Computed values

crystal & space group & method & net moment [μB per atom] \\
\hline
orthorhombic strontium digermanide & Imma, #74 & r²SCAN & 0.00 \\
rhombohedral tetraphosphorus nonaoxide & R-3, #148 & r²SCAN+D4 & 0.00 \\
monoclinic RbCuBr3Cl & C2, #5 & r²SCAN+rVV10 & 0.00 \\
orthorhombic (C2H8N)2(Br2)Br2 & Pmna, #53 & r²SCAN+rVV10 & 0.00 \\